DFT results

half-Heusler ZrPdGe(110) surface, 10.8 Å thick layer by HSE06 → electron affinity χ 3.84 eV
LiNbTe2 [P63/mmc], Nb_Te×, 32 atoms per supercell by HSE06 → theoretical widest band gap in the vicinity of the Fermi level 0.556 eV, theoretical highest occupied to lowest unoccupied eigenvalue gap 0.556 eV, total spin magnetic moment of the cell 1 μB, maximum spin magnetic moment on a single atom 0.601 μB
TaNb2Si2 [P4/mbm] by r²SCAN → formation energy per atom -0.69 eV/atom
Ba2CPNBr2 [Cm] by PBEsol → polycrystalline transverse sound velocity 1.476 km/s, Debye temperature (elastic) 160.8 K
CaFeO2Cl [C2/m], Ag_Ca, 1 in every 6 substituted by r²SCAN (remark: not the ground state) → lattice parameter a 10.02 Å, b lattice parameter 3.811 Å, cell parameter along the c axis 8.703 Å, average distance from the dopant site to its 3 nearest neighbors 2.443 Å, relative change in volume per atom -1.127 %
Pd3Cu13 [Amm2] by optB88-vdW → DOS within ~0.4 eV of E_F 0.299 states/eV per atom
Na4AgCl5 [C2/m], Te_Cl (site 2 of 3), 1 in every 15 substituted by PBEsol → theoretical widest band gap in the vicinity of the Fermi level 2.265 eV, theoretical highest occupied to lowest unoccupied eigenvalue gap 0.000 eV
ordered Mg0.25Hg0.25Zn0.5Se [I-4] by r²SCAN → hole eff. mass (directional harmonic avg.) 0.296 m0, arithmetic mean of the Voigt and Reuss shear moduli 21.51 GPa, modulus of elasticity (Hill average) 57.32 GPa, C11 75.45 GPa, C12 48.74 GPa, C13 48.16 GPa
Al2PAs [I-42d], (110) surface, 9.8 Å film by r2SCAN+D3(BJ)-ATM (remark: doubtful: it includes the strain energy of another functional's geometry) → surface energy γ 1.06 J/m²
BaAuO2(10-10) surface [R-3m], 10.9 Å thick layer by r²SCAN → surface energy γ 0.62 J/m²
SrH2S2 [P-3m1], two-dimensional crystal, 4-layer by PET-OMat-S+D3(BJ) (machine-learned potential) → cleaving energy 0.34 J/m²
Ti3Mo2, (0001)-oriented film, parent-cubic {111} orientation, thickness of about 9 Å, with replacement of the outermost titanium by vanadium by MS0 → DOS within ~0.2 eV of E_F 0.784 states/eV per atom, spin polarization ratio near the Fermi energy 3.53 %, maximum spin magnetic moment on a single atom 1.689 μB